First-principles data

[DFT-PBEsol] Ti2Zr2MoC5 (R3m): formation energy per atom = -0.72 eV per atom